Calculated properties

revPBE+D3(BJ) predicts that a (100) slab of monoclinic AlGaInN3 (space group #4) (4.9 Å thick) has an ionization energy of 4.77 eV.

r²SCAN gives a sheet of GeSb2Se4 (space group R3m) (1 layer) (remark: doubtful) an ionization energy of 4.95 eV.